Simulation summary

r²SCAN on r²SCAN+rVV10 geometries run on clean wurtzite ZnO(10-10), surface Zn atom (bonded to 2 O, and to 2 F of the adsorbate; level with the adsorbate-free surface's top heavy atom) beside the adsorbed product of the step WF5* → WF4* + F* (earlier: WF6 dissociates at its bond to F), adsorption density 0.75 nm⁻² (remark: the product may have lower forms) finished: Bader charge of Zn (ground state) = 1.36 e, Bader charge of Zn (with the core hole, counting its charge) = 1.95 e